{"formula": "orthorhombic magnesium metasilicate", "sg": "Pbcn, #60", "xc": "HSE06", "calculated electronic band gap [eV]": 6.6, "observed": "MgSiO3 (enstatite, Pbca): band gap = 8.8 eV (300 K, normal-incidence specular reflectance)"}
{"formula": "orthorhombic Ta₂NbC₃", "sg": "Immm, #71", "xc": "r2SCAN", "calculated electronic band gap [eV]": 0.0}
{"formula": "triclinic VS₄I", "sg": "P-1, #2", "xc": "HSE06", "calculated electronic band gap [eV]": 0.0}
{"formula": "Sr2Bi2O2Te3", "sg": "C2/m", "xc": "HSE06", "calculated electronic band gap [eV]": 1.3}
{"formula": "tetragonal potassium tetracyanothallate(III)", "sg": "I4₁/a, #88", "xc": "evGW0", "calculated electronic band gap [eV]": 9.4}
{"formula": "monoclinic Ti₅NbC₄", "sg": "C2/m, #12", "xc": "r2SCAN", "calculated electronic band gap [eV]": 0.0}
{"formula": "cubic AlCr₄Se₈", "sg": "F-43m, #216", "xc": "HSE06", "calculated electronic band gap [eV]": 0.0}
{"formula": "tetragonal Ca₂ZrO₄", "sg": "P4₁22, #91", "xc": "HSE06", "calculated electronic band gap [eV]": 5.8}
{"formula": "SiO", "sg": "P4/nmm", "xc": "r2SCAN+rVV10", "calculated electronic band gap [eV]": 0.0}
{"formula": "monoclinic BaBi₂O₄", "sg": "C2/m, #12", "xc": "DD-RSH-CAM with spin-orbit coupling", "calculated electronic band gap [eV]": 5.0}
{"formula": "orthorhombic InAl₂N₃", "sg": "Cmc2₁, #36", "xc": "HSE06", "calculated electronic band gap [eV]": 3.5}
{"formula": "monoclinic Ba₂₄Sn₇RuO₄₀", "sg": "C2, #5", "xc": "r2SCAN", "calculated electronic band gap [eV]": 1.1}
{"formula": "hexagonal In₂Bi", "sg": "P6₃/mmc, #194", "xc": "PBEsol", "calculated electronic band gap [eV]": 0.0}
{"formula": "orthorhombic Cu₂Mg₂₈AlSbO₃₂", "sg": "Cmmm, #65", "xc": "r2SCANh", "calculated electronic band gap [eV]": 2.4}
{"formula": "In3SbS2", "sg": "Cmc21", "xc": "HSE06", "calculated electronic band gap [eV]": 0.8}
{"formula": "Sr2Zn5Si3", "sg": "P4mm", "xc": "r2SCAN", "calculated electronic band gap [eV]": 0.0}